DFT results

[MACE-MPA-0+D3(BJ) (machine-learned potential)] Bi2SSb2Te5 [Pm]: shear modulus (Hill average) = 15.77 GPa, Young's modulus (Hill average) = 40.79 GPa, Poisson's ratio (Hill average) = 0.293
[PET-OMAD-S (machine-learned potential)] CGa2S [R3m]: shear modulus (Hill average) = 57.14 GPa, Young's modulus (Hill average) = 141.8 GPa, elastic constant C11 = 211.9 GPa, elastic constant C12 = 58.36 GPa, elastic constant C13 = 35.12 GPa, elastic constant C33 = 154.6 GPa
[PBEsol] Cl2F2MnZn [Cmmm]: shear modulus (Hill average) = 26.15 GPa, Young's modulus (Hill average) = 70.43 GPa, largest spin moment on one atom = 4.040 μB
[PET-OMAD-S+D3(BJ) (machine-learned potential)] BiSbSe2Te [R3m]: shear modulus (Hill average) = 23.41 GPa, Young's modulus (Hill average) = 60.36 GPa, elastic constant C11 = 81.50 GPa, elastic constant C12 = 27.05 GPa, elastic constant C13 = 37.48 GPa, elastic constant C33 = 63.47 GPa